DFT results

formula	case	functional	remark	result
NH2-functionalized α-cristobalite SiO2(101) (4.9 groups/nm²)	surface Si atom (bonded to 3 O and N; 1.5 Å below the surface's top heavy atom; one of 4 alike)	r²SCAN on r²SCAN+rVV10 geometries	one of several forms of this termination; the surface is metastable, as it has a lower form	Bader charge of Si (ground state) 3.20 e; Bader charge of Si (with the core hole, counting its charge) 3.41 e
bare Si(100) in the p(2×2) buckled-dimer reconstruction	Si atom (bonded to 3 C and Cl) of intact adsorbed SiMe3Cl, at a coverage of 0.85/nm²	r²SCAN on r²SCAN+rVV10 geometries	at best metastable, as a reacted form is lower; less sure, as electrons probably drifted into a level that the hole pulls down	Bader charge of Si (with the core hole, counting its charge) 1.78 e; adsorbate's gain of Bader electrons with the core hole (which overstates the charge transfer) 0.23